| Formula | Space group | Case | Functional | Remark | Result |
|---|---|---|---|---|---|
| wurtzite boron nitride | - | neutral interstitial H atom, 36-atom supercell | PBE | - | total spin moment per cell 1 μB; largest local spin magnetic moment μ_spin 0.614 μB |
| rocksalt hafnium mononitride | Fm-3m, no. 225 | - | PBE | - | DOS near EF (about ±0.2 eV) 0.312 states/eV per atom; Fermi velocity averaged over the Fermi surface 10.66 10⁵ m/s |
| ordered In₀.₅Ga₀.₅Se | P-6m2, no. 187 | - | PBE+D3(BJ) | - | a 3.899 Å; lattice constant c 16.27 Å |
| Bi2TiWO8 | C2 | N substituting for O (site 4 of 4), 12.5% N | PBEsol | - | total spin moment per cell 1 μB; largest local spin magnetic moment μ_spin 0.271 μB |
| Ag₄PdCuSn₂ | Pm, no. 6 | Zn atom occupying a Pd lattice site, sublattice concentration 1/4 | PET-MAD-S 1.6 (machine-learned potential) | - | substitution energy E_sub 0.70 eV |
| ordered InSb₀.₇₅As₀.₂₅ | P-43m, no. 215 | Hg atom occupying an In lattice site, sublattice concentration 1/16 | revTPSS | doubtful: it includes the strain energy of another functional's geometry | substitution energy E_sub 0.68 eV |
| Y₃Ru | Pnma, no. 62 | (010) face, d_slab = 9.1 Å | rev-vdW-DF2 | doubtful: it includes the strain energy of another functional's geometry | E_surf 1.15 J/m² |
| ordered Ge₀.₂₅Si₀.₇₅O₂ | P2/m, no. 10 | In atom occupying a Si lattice site (site 1 of 2), sublattice concentration 1/12 | vdW-DF-cx | - | computed widest band gap in the vicinity of the Fermi level 3.378 eV; computed E_LUMO − E_HOMO 0.000 eV |